Calculated properties

Q: What does PBEsol+D3 give for ordered Mg$_{0.5}$Zn$_{0.5}$Se$_{0.5}$Te$_{0.5}$ (R3m, #160) (biaxial ε$_{∥}$ = +1.6%, (0001) plane)?
A: The computed VBM–CBM gap is 1.5 eV.

Task: estimate the HSE06+D3(BJ) result for the hafnium telluride Hf$_{3}$Te$_{2}$ (I4/mmm, #139).
Answer: mean density of states in a window of roughly ±0.2 eV centred on E$_{F}$ 0.320 states/eV per atom

Task: estimate the r²SCAN result for the Mo-Ag compound Mo$_{3}$Ag (Immm, #71).
Answer: a-axis length 3.316 Å, unit cell dimension b 4.430 Å, lattice constant c 8.715 Å, mass per unit volume 10.27 g/cm^3 and ⟨d$_{NN}$⟩ 2.656 Å

Task: estimate the PBEsol result for Ga$_{7}$As$_{4}$Sb$_{3}$ (R3m, #160).
Answer: ΔH$_{f}$ -0.2 eV/atom

Task: estimate the LDA result for rutile ruthenium dioxide.
Answer: mean density of states in a window of roughly ±0.4 eV centred on E$_{F}$ 0.658 states/eV per atom

Q: What does BEEF-vdW give for antiperovskite Co$_{3}$PdN?
A: The lowest Γ-point phonon frequency excluding acoustic modes (imaginary reported as negative) is 108.6 1/cm.

Q: What does HSE06+BSE give for the potassium lithium sulfide KLiS (P-6m2, #187)?
A: The electron–hole binding energy of the lowest direct excitonic state is 0.499 eV, the lowest bright exciton energy is 3.249 eV and the BSE refractive index at 589 nm is 2.157.

Q: What does HSE06 give for the lithium strontium copper fluoride LiSrCuF$_{6}$ (P312, #149) (+1.5% axial strain in the [1-100] direction)?
A: The average transverse strain is -0.495 %.